{"compound": "Pd2CuSn", "space_group": "P4/mmm", "system": "at 2 GPa", "method": "r2SCAN", "DOS near EF (about ±0.2 eV) [states/eV per atom]": 0.388, "⟨vF⟩ [10⁵ m/s]": 7.112}